DFT results

According to r2SCAN ΔSCF on r2SCAN+rVV10 geometries, a surface Zn atom (bonded to O and 2 F, and to O of the adsorbate; 0.9 Å below the adsorbate-free surface's top heavy atom) beside intact adsorbed MeOH on fluorinated wurtzite ZnO(101̄0) (F coverage 11.9 nm⁻²) (adsorbate coverage of 0.75 per nm²) (remark: its lab check passed, but had no case like this; the surface is metastable, as it has a lower form; its calibration, in a metal, may not carry over) has a Zn 2p3/2 BE (vs. E_vac of the adsorbate-free surface, one-point calibration to experiment) of 1027.89 eV.